the reaction ZrBr* + H* → Zr* + HBr* on Al-terminated D023-ZrAl3(110)
functional: optB88-vdW//rev-vdW-DF2
remark: this method puts whole depositions too far uphill
surface reaction energy ΔE, each adsorbate in its own cell: 2.69 eV

amorphous Si₂N₂O surface with 1.7 NH₂/nm², 3.4 OH/nm² and 3.4 NH/nm², etch step (*N)(*O)2Si(NH2) + HF(g) → (*N)(*O)2SiF + NH3(g) (HF replacing NH2), at the Si atom initially bonded to two O (1.63, 1.64 Å) and two N (1.71, 1.72 Å), 1.71 Å bond cleaved, 1.18 nm² surface cell
functional: r2SCAN+rVV10
remark: not checked against measurements; its edge-sharing tetrahedra may be unusually reactive; one patch of a glass that a learned potential made; one site of one small amorphous model; the surface is metastable, as it has a lower form
E(separated products) − E(separated reactants): -0.92 eV
reaction energy ΔE_r (free reactants to adsorbed products, desorption excluded): -1.46 eV
desorption energy of the gas-phase product: 0.54 eV

reaction Al(dmap)Cl2* → AlCl2* + dmap* on Al/Cu-terminated θ-CuAl2(101), dmap: 1-dimethylamino-2-propoxide
functional: optB88-vdW//rev-vdW-DF2
remark: this method puts whole depositions too far uphill
surface reaction energy ΔE, each adsorbate in its own cell: 0.59 eV

bare GaSb(110), etch step *SbH2 + *SbH → *Sb + SbH3(g) (SbH3 forming from SbH2 and a neighbouring SbH; once the site has reacted with 3 HCl), 1.58 nm² cell
functional: rev-vdW-DF2//r2SCAN+rVV10
remark: not checked against measurements; other bonds change too; the initial surface may have a lower form
reaction energy to separated products: 1.36 eV
reaction energy (to the separated products, at the best site found): 0.69 eV
ΔE_r with products still adsorbed: 0.91 eV

reaction HfCpNCl* → HfCpCl* + N* on Hf/N-terminated HfN(100)
functional: RPBE//rev-vdW-DF2
remark: this method puts whole depositions too far uphill
surface reaction energy ΔE, each adsorbate in its own cell: 2.11 eV

a-La₂Si₂O₇, reaction La-O + H2S → La-SH + H-O of one molecule with one La-O bond, one La–O bond (2.41 Å, chosen for a low saddle-point energy), La under attack 7-fold coordinated by O, leaving O shared by 1 Si and 2 La at 97° and 121° to the bond
functional: r2SCAN on r2SCAN+rVV10 geometries
remark: the same calculation in r2SCAN+rVV10 missed its lab check on reaction energies; a learned potential made the glass; other bonds change too; the search is unsure in glasses with a metal; the attacked bond doesn't fully break
net reaction energy E_rxn (reference: molecule in vacuum and empty glass matrix, negative values favorable): -0.33 eV

cyclo[CCHCH₂CH₂CHCHCH₂CH]_ad + O_ad → cyclo[CCH₂CH₂CHCCHCH₂CH]_ad + OH_ad on the (111) surface of Pt
functional: rev-vdW-DF2
remark: not checked against measurements
surface reaction energy ΔE, each adsorbate in its own cell: -0.25 eV

Ge(001)-2x1:Cl, reaction Ge2H6(g) + Cl* → GeH3* + GeH3Cl(g) (exchange with a surface group; the two bonds swap partners) at a surface Sn atom next to Ge, surface supercell of 2.56 nm²
functional: ωB97M-V//r2SCAN+rVV10 with a CCSD(T) cluster correction
remark: not checked against measurements; other bonds change too
energy of reaction between isolated reactants and isolated products: -0.43 eV
E(adsorbed products) − E(separated reactants), before desorption: -0.72 eV
product desorption energy: 0.29 eV

otherwise clean Ge(001)-(2×1) surface, reaction SiHCl2* → SiCl2* + H* (decomposition of an adsorbed fragment; the group's H moves to a surface Ge atom that is bonded to its site, and its Si atom bonds to a surface Ge atom that is bonded to its site) at neighbouring atoms of two dimers in one row (Ge-SiHCl2 and Ge-H), surface supercell of 2.56 nm²
functional: RPBE//r2SCAN+rVV10
remark: not checked against measurements; the reference surface relaxed to a lower form
energy change of the reaction: 0.32 eV
E_rxn to the product, at the best site located: -0.08 eV

loss of one O atom from adsorbed HCOOH to the Ir(111) surface, leaving CHOH* and O*, at a CH₂CHCH₂ precoverage of 2.9 per nm², A = 1.03 nm²
functional: rev-vdW-DF2
remark: not checked against measurements
surface reaction energy ΔE, each adsorbate in its own cell: 0.21 eV

hydroxylated h-La₂O₃(0001) with 10.0 OH/nm², reaction OH* + HCOOH → O2CH* + H2O (surface group's replacement), surface supercell of 1.20 nm²
functional: rev-vdW-DF2//r2SCAN+rVV10
remark: not checked against measurements; the product isn't quite the equation's
energy of reaction between isolated reactants and isolated products: -0.81 eV
E(adsorbed products) − E(separated reactants), before desorption: -1.18 eV
product desorption energy: 0.36 eV

cyclo[CCHCHCHCHCH] ligand loss from Ti(cyclo[CCHCHCHCHCH])(C₆H₆)* to give Ti(C₆H₆)* and cyclo[CCHCHCHCHCH]* on Si/Ti-terminated Ti₅Si₃(0001)
functional: rev-vdW-DF2
remark: this method puts whole depositions too far uphill; the program warned about an electronic state
surface reaction energy ΔE, each adsorbate in its own cell: 0.23 eV

bridged organosilica glass (SiCOH) with 25% CH₂ and 75% O bridges (simulated as Si₃₂C₁₆O₄₈H₃₂), reaction Si-C + H2S → Si-SH + H-C of one molecule with one Si-C bond, scissile bond of 1.85 Å chosen to give a low-energy transition structure, attacked Si center bearing 2 O and 2 C, departing C bearing 2 H and 2 Si, angled 106°, 111° and 114° from that bond
functional: r2SCAN+rVV10
remark: this method missed its lab check on reaction energies; the glass is a bond-switching model
net reaction energy E_rxn (reference: molecule in vacuum and empty glass matrix, negative values favorable): 0.33 eV

decomposition of surface-bound WOI₃ to surface-bound WI₃ and oxygen adatom on W(110)
functional: optB88-vdW//rev-vdW-DF2
remark: this method puts whole depositions too far uphill; a bond is so stretched that an adsorbate may be little more than its pieces
surface reaction energy ΔE, each adsorbate in its own cell: -0.77 eV

bond cleavage in Al(CH₃)₂Cl* yielding Al(CH₃)₂* and Cl* on the Al/Ni-terminated (110) facet of NiAl decorated with Ni adatoms at 22.4 nm⁻², A = 0.94 nm²
functional: RPBE//rev-vdW-DF2
remark: this method puts whole depositions too far uphill; the surface itself rearranges; the program warned about an electronic state; the layer rearranges into a higher form than its reference, and a lower one may exist; an adsorbed state may be short-lived; the layer rearranges into a lower form than its reference
surface reaction energy ΔE, each adsorbate in its own cell: 0.24 eV

CH₄(a) → CH₃(a) + H(a) on Si-terminated NbSi₂(101̄2) predosed to a coverage of 3.9 Cl atoms/nm², A = 1.53 nm²
functional: r2SCAN+rVV10//rev-vdW-DF2
remark: not checked against measurements
surface reaction energy ΔE, each adsorbate in its own cell: -0.17 eV

SiH₃CH₃(a) → SiH₂CH₃(a) + H(a) on Si-terminated NiSi₂(111) predosed to a coverage of 9.5 Cl atoms/nm², A = 1.15 nm²
functional: r2SCAN+rVV10//rev-vdW-DF2
remark: not checked against measurements; the surface itself rearranges; the layer rearranges into a higher form than its reference, and a lower one may exist
surface reaction energy ΔE, each adsorbate in its own cell: 0.60 eV

clean (110) surface of Nb, reaction SiH2Cl2 → SiH2Cl* + Cl* (dissociative adsorption), surface supercell of 1.23 nm²
functional: RPBE//r2SCAN+rVV10
remark: not checked against measurements
reaction energy for the lowest-energy site found, from separated reactants to product: -2.53 eV

GaN(101̄0) surface without adsorbates, reaction Zn(C2H5)2(g) → ZnC2H5* + C2H5* (dissociative adsorption; ZnC2H5 goes to the N atom and C2H5 to the Ga atom) at two top atoms that face each other across a trough (bare Ga and bare N), surface supercell of 1.32 nm²
functional: HSE06-D3(BJ)//r2SCAN+rVV10
remark: not checked against measurements
E_rxn (product vs. separated reactants): -2.36 eV

the reaction HfBr2* + H* → HfBr* + HBr* on Si-terminated HfSi(210) (axes b < c < a)
functional: RPBE//rev-vdW-DF2
remark: this method puts whole depositions too far uphill
surface reaction energy ΔE, each adsorbate in its own cell: 2.37 eV

decomposition of surface-bound NHN to surface-bound NH and nitrogen adatom on Rh(100)
functional: optB88-vdW//rev-vdW-DF2
remark: not checked against measurements
surface reaction energy ΔE, each adsorbate in its own cell: -0.91 eV

hydroxylated α-Al₂O₃(0001) (5.1 terminal OH nm⁻², 5.1 bridging OH nm⁻²), reaction O-H* + MgCp2 → O-Mg(C5H5)* + CpH (first ligand exchange), simulation cell of area 1.37 nm²
functional: r2SCAN+rVV10
remark: not checked against measurements; other bonds change too
E(separated products) − E(separated reactants): -1.01 eV
energy of reaction with all products still adsorbed, relative to the isolated reactants: -1.84 eV
gaseous product desorption energy: 0.83 eV

the reaction CH3CC* → CH2CC* + H* on Al/Cu-terminated η2-CuAl(001) (axes b < c < a)
functional: r2SCAN+rVV10//rev-vdW-DF2
remark: not checked against measurements
surface reaction energy ΔE, each adsorbate in its own cell: 0.13 eV

CH₃CH(CH₂)CH₃ ligand loss, Al(CH₃CH(CH₂)CH₃)Cl₂* → AlCl₂* + CH₃CH(CH₂)CH₃*, on the Al/Ru-terminated (110) face of RuAl
functional: RPBE//rev-vdW-DF2
remark: this method puts whole depositions too far uphill
surface reaction energy ΔE, each adsorbate in its own cell: 0.07 eV

hydroxylated TiO₂ (anatase) (001), 4.7 terminal OH/nm^2, reaction O-Ti(NMe2)3* + O → O-Ti(NMe2)2(NMeCH2)* + OH (hydrogen abstraction by a radical; following O-H* + Ti(NMe2)4 → O-Ti(NMe2)3* + HNMe2; the grafted Ti is bonded to one O of the surface), surface supercell of 1.28 nm²
functional: rev-vdW-DF2//r2SCAN+rVV10
remark: not checked against measurements; its electronic state is in doubt; the starting surface has a lower form
energy of reaction between isolated reactants and isolated products: -1.63 eV

phosphorus-doped oxide (PSG) with 1 P per 8 Si (Si₃₂P₄O₇₄ cell), reaction P-O + CH3OH → P-OCH3 + H-O of one molecule with one P-O bond, for one 1.59 Å P–O bond selected for low product energy, attacked P coordinated by 4 O, leaving O by 2 P, P–O–P angle 132°
functional: r2SCAN on r2SCAN+rVV10 geometries
remark: the same calculation in r2SCAN+rVV10 missed its lab check on reaction energies; the glass is a bond-switching model
net reaction energy E_rxn (reference: molecule in vacuum and empty glass matrix, negative values favorable): -0.51 eV

Si(100)-(2×1):H with one H per dimer atom, etch step (*Si)2(*SiH)SiH + F2(g) → (*Si)2SiHF + *SiHF (F2 breaking the Si-Si dimer bond; biaxially strained by +2%), in-plane cell area of 1.23 nm²
functional: r2SCAN+rVV10
remark: not checked against measurements
energy of reaction (infinitely separated reactants to product): -7.92 eV
energy of reaction from isolated reactants to product at the most favorable site sampled: -8.01 eV

SiO₂(101) (α-cristobalite, 4.9 single silanols/nm²), reaction O-AlBr2* + NH3 → O-AlBr(NH2)* + HBr (co-reactant's ligand exchange; following O-H* + AlBr3 → O-AlBr2* + HBr; the grafted Al is bonded to one O and one OH of the surface), simulation cell of area 1.63 nm²
functional: r2SCAN+rVV10
remark: not checked against measurements
final-state energy with the by-product desorbed, referenced to the isolated reactants (best site found): 0.69 eV

bixbyite-type In₂O₃(111), hydroxylated, with a bridging OH density of 3.4 nm⁻², reaction O-H* + SiH2Cl2 → O-SiH2Cl* + HCl (first ligand exchange), simulation cell of area 1.78 nm²
functional: r2SCAN+rVV10
remark: not checked against measurements
final-state energy with the by-product desorbed, referenced to the isolated reactants (best site found): -0.70 eV

CH₃Cl* dissociation to CH₃* and Cl* on Mo/Si-terminated t-MoSi₂(110)
functional: r2SCAN+rVV10//rev-vdW-DF2
remark: not checked against measurements
surface reaction energy ΔE, each adsorbate in its own cell: -1.19 eV

amorphous SiC:H with a hydrogen content of 42 at.% (simulation cell Si₄₀C₄₄H₆₀), reaction Si-Si + HBr → Si-Br + H-Si of one molecule with one Si-Si bond, mean of representative bonds, n = 3
functional: r2SCAN on r2SCAN+rVV10 geometries
remark: the same calculation in r2SCAN+rVV10 missed its lab check on reaction energies; the glass is a bond-switching model; many such bonds gave no path
net reaction energy E_rxn (reference: molecule in vacuum and empty glass matrix, negative values favorable): 0.85 eV

diamond(100)-(2×1), with one H on each dimer atom, etch step (*C)2(*CH)CH + O(g) → (*C)2(*CH)C• + OH(g) (O• taking H), 1.01 nm² cell
functional: r2SCAN+rVV10
remark: not checked against measurements; other bonds change too
E_rxn, isolated reactants to isolated products: -0.14 eV
energy of the adsorbed products relative to the separated reactants, before desorption: -1.25 eV
E_des of the gaseous product: 1.11 eV